Simulation summary

## SrRh6Sn3Sb in P-6m2
r²SCAN results
nearest-neighbour Rh–Sb distance: 2.61 Å
nearest-neighbour Rh–Sn distance: 2.64 Å
nearest-neighbour Sr–Sn distance: 3.29 Å